Computed values

Q: What does r2SCAN ΔSCF give for a Zn atom (with a share of the trapped electrons; neighbours O at 1.92, 2.04 and 2.10 Å; nearest metal In at 2.52 Å; 4.68 Å from the defect) at an O vacancy holding one H (charge -1; as H on metal; the missing O was bonded to 1 In, 1 Ga and 2 Zn; nearest metals Ga at 1.5 Å, Zn at 1.9 Å, Zn at 2.6 Å, In at 2.7 Å and Ga at 3.6 Å) in a-InGaZnO (In:Ga:Zn = 1:3:2) (remark: not checked against measurements; a learned potential made the glass; it may ionize in a larger cell; metals trap two of the electrons, and in HSE06 such forms are almost never as stable as charge +1; without the cell's charged background, about 0.2 eV higher per unit of positive charge)?
A: The core-level Zn 2p binding-energy shift (relative to its element's mean in the defect-free film) is -0.36 eV.

Task: estimate the r2SCAN ΔSCF result for a Zn atom (neighbours O at 1.91, 1.94, 1.98 and 2.08 Å; nearest metal Ga at 2.88 Å) in a-InGaZnO (In:Ga:Zn = 3:1:2) (defect-free, melt-quenched sample 6) (remark: not checked against measurements; a learned potential made the glass).
Answer: core-level Zn 2p binding-energy shift (relative to its element's mean in the defect-free film) -0.29 eV

Q: What does LAK ΔSCF on r2SCAN geometries give for a Zn atom (neighbours O at 1.95, 1.98 and 2.12 Å; H at 1.63 Å; nearest metal In at 2.95 Å; 1.63 Å from the defect) at an O vacancy holding one H (charge +1; as H on metal; the missing O was bonded to 1 In and 3 Zn; nearest metals Zn at 1.9 Å, Zn at 2.0 Å, Zn at 2.1 Å, Zn at 2.7 Å and In at 3.0 Å) in indium zinc oxide (amorphous, 1 In per 1 Zn) (remark: not checked against measurements; a learned potential made the glass; includes a lasting rearrangement of the glass; without the cell's charged background, about 0.2 eV higher per unit of positive charge)?
A: The core-level Zn 2p binding-energy shift (relative to its element's mean in the defect-free film) is 0.23 eV.

Q: What does r2SCAN ΔSCF give for a Zn atom (neighbours O at 1.88, 1.89 and 1.92 Å; nearest metal Ga at 3.00 Å; 2.76 Å from the defect) at an O vacancy (charge +2; the missing O was bonded to 1 In and 3 Zn; nearest metals Zn at 2.2 Å, In at 2.4 Å, Zn at 2.8 Å, Ga at 3.0 Å and Zn at 3.0 Å) in a-InGaZnO (In:Ga:Zn = 1:3:6) (remark: not checked against measurements; a learned potential made the glass; without the cell's charged background, about 0.2 eV higher per unit of positive charge)?
A: The core-level Zn 2p binding-energy shift (relative to its element's mean in the defect-free film) is 0.57 eV.

Q: What does HSE06 ΔSCF on r2SCAN geometries give for a Zn atom (with a share of the trapped electrons; neighbours O at 2.07, 2.07 and 2.15 Å; nearest metal Ga at 2.39 Å; 3.21 Å from the defect) at an O vacancy holding one H (charge -1; as H on metal; the missing O was bonded to 2 Ga and 2 Zn; nearest metals Ga at 1.8 Å, Zn at 2.6 Å, Zn at 2.8 Å, Zn at 3.3 Å and Zn at 3.4 Å) in gallium zinc oxide (amorphous, 1 Ga per 2 Zn) (remark: not checked against measurements; a learned potential made the glass; metals trap two of the electrons, and in HSE06 such forms are almost never as stable as charge +1; includes a lasting rearrangement of the glass; without the cell's charged background, about 0.2 eV higher per unit of positive charge)?
A: The core-level Zn 2p binding-energy shift (relative to its element's mean in the defect-free film) is -0.38 eV.

Task: estimate the r2SCAN ΔSCF result for a Zn atom (with a share of the trapped electrons; neighbours O at 1.93, 1.95 and 2.13 Å; nearest metal In at 2.64 Å; 1.68 Å from the defect) at an O vacancy (charge 0; the missing O was bonded to 3 In and 1 Zn; nearest metals Zn at 1.7 Å, In at 2.1 Å, In at 2.1 Å, In at 2.6 Å and In at 3.5 Å) in a-InGaZnO (In:Ga:Zn = 2:1:1) (remark: not checked against measurements; a learned potential made the glass).
Answer: core-level Zn 2p binding-energy shift (relative to its element's mean in the defect-free film) 0.02 eV

Q: What does PBEsol ΔSCF on r2SCAN geometries give for a zinc–carbon defect pair (ZnAl–CAl) in sapphire (Al2O3) (charge 0, atom: Zn with 6 O at 1.91 to 2.19 Å, part of the defect) (remark: such values missed their lab check, which had only other elements)?
A: The core-level Zn 2p binding-energy shift (relative to Zn on Al's site at charge -1) is 0.76 eV.

Task: estimate the r2SCAN ΔSCF result for a Zn atom (neighbours O at 1.89, 1.96 and 2.11 Å; H at 1.59 Å; nearest metal Ga at 2.92 Å; 1.59 Å from the defect) at interstitial H (charge -1; as H on metal; nearest metals Zn at 1.6 Å, In at 1.9 Å, Zn at 2.6 Å, Ga at 3.0 Å and In at 3.3 Å) in amorphous InGaZnO4 (remark: not checked against measurements; a learned potential made the glass; usually not the lowest form at this charge; without the cell's charged background, about 0.2 eV higher per unit of positive charge).
Answer: core-level Zn 2p binding-energy shift (relative to its element's mean in the defect-free film) -0.01 eV

Task: estimate the LAK ΔSCF on r2SCAN geometries result for a Zn atom (with a share of the trapped electrons; neighbours O at 2.04, 2.04 and 2.07 Å; nearest metal Zn at 2.43 Å; 3.61 Å from the defect) at interstitial H (charge -1; as a hydroxyl; nearest metals Zn at 2.3 Å, Zn at 2.4 Å, Zn at 2.5 Å, In at 2.5 Å and Zn at 2.7 Å) in a-InGaZnO (In:Ga:Zn = 2:1:3) (remark: not checked against measurements; a learned potential made the glass; it may ionize in a larger cell; metals trap two of the electrons, and in HSE06 such forms are almost never as stable as charge +1; includes a lasting rearrangement of the glass; without the cell's charged background, about 0.2 eV higher per unit of positive charge).
Answer: core-level Zn 2p binding-energy shift (relative to its element's mean in the defect-free film) -0.46 eV

Q: What does HSE06 ΔSCF on r2SCAN geometries give for a Zn atom (neighbours O at 1.87, 2.02 and 2.31 Å; H at 1.60 Å; nearest metal Zn at 2.88 Å; 1.6 Å from the defect) at an O vacancy holding one H (charge +1; as H on metal; the missing O was bonded to 3 In and 1 Zn; nearest metals Zn at 1.8 Å, In at 2.2 Å, In at 2.3 Å, In at 2.5 Å and In at 3.6 Å) in a-InGaZnO (In:Ga:Zn = 5:1:3) (remark: not checked against measurements; a learned potential made the glass; without the cell's charged background, about 0.2 eV higher per unit of positive charge)?
A: The core-level Zn 2p binding-energy shift (relative to its element's mean in the defect-free film) is 0.83 eV.

Task: estimate the HSE06 ΔSCF on r2SCAN geometries result for a Zn atom (neighbours O at 1.82, 1.89 and 1.95 Å; nearest metal Ga at 2.66 Å; 2.43 Å from the defect) at an O vacancy (charge +2; the missing O was bonded to 4 Zn; nearest metals Zn at 2.4 Å, Zn at 2.5 Å, Zn at 2.5 Å, Zn at 2.7 Å and Zn at 3.6 Å) in amorphous Ga-Zn oxide (Ga:Zn = 1:5) (remark: not checked against measurements; a learned potential made the glass; without the cell's charged background, about 0.2 eV higher per unit of positive charge).
Answer: core-level Zn 2p binding-energy shift (relative to its element's mean in the defect-free film) 1.28 eV

Q: What does HSE06 ΔSCF on r2SCAN geometries give for a Zn atom (neighbours O at 1.90, 1.96 and 2.00 Å; H at 1.64 Å; nearest metal Zn at 2.70 Å; 1.64 Å from the defect) at an O vacancy holding one H (charge -1; as H on metal; the missing O was bonded to 1 In, 1 Ga and 2 Zn; nearest metals In at 1.7 Å, In at 2.1 Å, Zn at 2.2 Å, Ga at 2.7 Å and Zn at 3.2 Å) in a-InGaZnO (In:Ga:Zn = 1:1:2) (remark: not checked against measurements; a learned potential made the glass; metals trap two of the electrons, and in HSE06 such forms are almost never as stable as charge +1; includes a lasting rearrangement of the glass; without the cell's charged background, about 0.2 eV higher per unit of positive charge)?
A: The core-level Zn 2p binding-energy shift (relative to its element's mean in the defect-free film) is -0.23 eV.

Q: What does HSE06 ΔSCF on r2SCAN geometries give for a Zn atom (with a share of the trapped electrons; neighbours O at 1.98, 2.00 and 2.00 Å; nearest metal Ga at 2.33 Å; 4.2 Å from the defect) at interstitial H (charge -1; as a hydroxyl; nearest metals Zn at 2.3 Å, Ga at 2.3 Å, Ga at 2.5 Å, Ga at 3.2 Å and Zn at 3.3 Å) in amorphous Ga-Zn oxide (Ga:Zn = 1:1) (remark: not checked against measurements; a learned potential made the glass; it may ionize in a larger cell; metals trap two of the electrons, and in HSE06 such forms are almost never as stable as charge +1; includes a lasting rearrangement of the glass; without the cell's charged background, about 0.2 eV higher per unit of positive charge)?
A: The core-level Zn 2p binding-energy shift (relative to its element's mean in the defect-free film) is -0.71 eV.

Q: What does r2SCAN ΔSCF give for the nearest metal to an H on metal at an O vacancy holding one H (charge +1) in indium zinc oxide (amorphous, 1 In per 3 Zn) (remark: not checked against measurements; a learned potential made the glass; without the cell's charged background, about 0.2 eV higher per unit of positive charge; some sites aren't minima in HSE06; some sites include a lasting rearrangement of the glass)?
A: The core-level Zn 2p binding-energy shift (relative to its element's mean in the defect-free film, mean over 12 sites where that is Zn) is 0.38 eV, the core-level Zn 2p binding-energy shift (relative to its element's mean in the defect-free film, lowest of 12 sites where that is Zn) is 0.09 eV and the core-level Zn 2p binding-energy shift (relative to its element's mean in the defect-free film, highest of 12 sites where that is Zn) is 1.03 eV.

Q: What does LAK ΔSCF on r2SCAN geometries give for a Zn atom (neighbours O at 1.87, 2.01, 2.03 and 2.12 Å; nearest metal Zn at 2.83 Å; 2.14 Å from the defect) at an O vacancy (charge +2; the missing O was bonded to 2 In and 1 Zn; nearest metals Zn at 2.1 Å, In at 2.4 Å, In at 2.4 Å, Zn at 3.0 Å and In at 3.3 Å) in a-InGaZnO (In:Ga:Zn = 5:1:6) (remark: not checked against measurements; a learned potential made the glass; includes a lasting rearrangement of the glass; without the cell's charged background, about 0.2 eV higher per unit of positive charge)?
A: The core-level Zn 2p binding-energy shift (relative to its element's mean in the defect-free film) is 0.29 eV.

Task: estimate the PBEsol ΔSCF on HSE06 geometries result for a Zn atom (bonded to 4 O at 1.96 to 2.02 Å; 2.2 Å from the defect's centre; 1.5 Å into the amorphous In3GaZn2O8 from the interface) at an O vacancy (charge +2; 1.6 Å into the amorphous In3GaZn2O8 from the interface) in a stack of amorphous HfO2 on amorphous In3GaZn2O8 (remark: atoms' shifts narrowly missed their lab check; one small model of the interface; includes a wider rearrangement of the stack).
Answer: core-level Zn 2p binding-energy shift (relative to the same atom without the defect) 0.65 eV, initial-state part of the Zn 2p shift (relative to the same atom without the defect) 0.79 eV and final-state (screening) part of the Zn 2p shift (relative to the same atom without the defect) -0.14 eV

Task: estimate the LAK ΔSCF on r2SCAN geometries result for a Zn atom (with a share of the trapped electrons; neighbours O at 1.92, 2.01 and 2.09 Å; nearest metal In at 2.65 Å; 4.87 Å from the defect) at interstitial H (charge -1; as a hydroxyl; nearest metals In at 2.6 Å, In at 2.8 Å, Zn at 2.8 Å, In at 2.9 Å and Zn at 3.0 Å) in a-InGaZnO (In:Ga:Zn = 4:2:3) (remark: not checked against measurements; a learned potential made the glass; it may ionize in a larger cell; metals trap two of the electrons, and in HSE06 such forms are almost never as stable as charge +1; without the cell's charged background, about 0.2 eV higher per unit of positive charge).
Answer: core-level Zn 2p binding-energy shift (relative to its element's mean in the defect-free film) -0.23 eV

Q: What does PBEsol ΔSCF on r2SCAN geometries give for a vacancy–tin defect pair (VO–SnZn) in ZnO (charge +2, atom: Zn with 3 O at 1.90 to 1.92 Å, 2.2 Å from the defect) (remark: such values missed their lab check, which had only other elements)?
A: The core-level Zn 2p binding-energy shift (relative to the perfect crystal) is 1.38 eV.

Q: What does r2SCAN ΔSCF on HSE06 geometries give for a Zn atom (bonded to 4 O at 1.94 to 2.19 Å; 5.4 Å into the amorphous InGaZnO4 from the interface) in a stack of bilayer model 2 of a-SiO2 on top of a-InGaZnO4 (remark: atoms' shifts narrowly missed their lab check; one small model of the interface)?
A: The core-level Zn 2p binding-energy shift (relative to the mean line inside the amorphous InGaZnO4) is 0.67 eV.

Task: estimate the LAK ΔSCF on r2SCAN geometries result for a Zn atom (neighbours O at 1.86, 1.96, 2.05, 2.21 and 2.31 Å; nearest metal Ga at 2.84 Å) in a-InGaZnO (In:Ga:Zn = 1:2:1) (defect-free, melt-quenched sample 1) (remark: not checked against measurements; a learned potential made the glass).
Answer: core-level Zn 2p binding-energy shift (relative to its element's mean in the defect-free film) -0.15 eV

Q: What does LAK ΔSCF on r2SCAN geometries give for a Zn atom (neighbours O at 1.92, 2.05 and 2.05 Å; H at 1.66 Å; nearest metal Zn at 2.72 Å; 1.66 Å from the defect) at an O vacancy holding one H (charge -1; as H on metal; the missing O was bonded to 1 In and 3 Zn; nearest metals Zn at 1.8 Å, Zn at 2.2 Å, In at 2.3 Å, Zn at 2.5 Å and Zn at 3.1 Å) in indium zinc oxide (amorphous, 1 In per 5 Zn) (remark: not checked against measurements; a learned potential made the glass; it may ionize in a larger cell; metals trap two of the electrons, and in HSE06 such forms are almost never as stable as charge +1; without the cell's charged background, about 0.2 eV higher per unit of positive charge)?
A: The core-level Zn 2p binding-energy shift (relative to its element's mean in the defect-free film) is 0.36 eV.

Q: What does PBEsol ΔSCF on HSE06 geometries give for a Zn atom (bonded to 4 O at 1.90 to 2.29 Å; 2.2 Å from the defect's centre; 3.3 Å into the amorphous In3GaZn2O8 from the interface) at an O vacancy (charge +2; 2.8 Å into the amorphous In3GaZn2O8 from the interface) in a stack of amorphous Al2O3 on an amorphous In3GaZn2O8 substrate (remark: atoms' shifts narrowly missed their lab check; one small model of the interface; includes a wider rearrangement of the stack; atoms move off their sites)?
A: The core-level Zn 2p binding-energy shift (relative to the same atom without the defect) is 0.91 eV, the initial-state part of the Zn 2p shift (relative to the same atom without the defect) is 0.96 eV and the final-state (screening) part of the Zn 2p shift (relative to the same atom without the defect) is -0.05 eV.

Task: estimate the PBEsol ΔSCF on HSE06 geometries result for a Zn atom (bonded to 1 F at 1.96 Å and 3 O at 2.02 to 2.04 Å; bonded to the added F; 2.3 Å into the amorphous InGa3Zn2O8 from the interface) at an O vacancy with added F (charge +1; 0.8 Å into the amorphous InGa3Zn2O8 from the interface) in a stack of amorphous HfO2 on an amorphous InGa3Zn2O8 substrate (remark: atoms' shifts narrowly missed their lab check; one small model of the interface; includes a wider rearrangement of the stack).
Answer: core-level Zn 2p binding-energy shift (relative to the same atom without the defect) 0.62 eV, initial-state part of the Zn 2p shift (relative to the same atom without the defect) 0.36 eV and final-state (screening) part of the Zn 2p shift (relative to the same atom without the defect) 0.26 eV

Task: estimate the r2SCAN ΔSCF result for a Zn atom (neighbours O at 1.90, 1.97 and 2.01 Å; H at 1.65 Å; nearest metal Ga at 2.89 Å; 1.65 Å from the defect) at interstitial H (charge -1; as H on metal; nearest metals Zn at 1.7 Å, Ga at 1.7 Å, Zn at 2.3 Å, Zn at 2.7 Å and Ga at 3.1 Å) in a-InGaZnO (In:Ga:Zn = 4:1:1) (remark: not checked against measurements; a learned potential made the glass; usually not the lowest form at this charge; without the cell's charged background, about 0.2 eV higher per unit of positive charge).
Answer: core-level Zn 2p binding-energy shift (relative to its element's mean in the defect-free film) 0.09 eV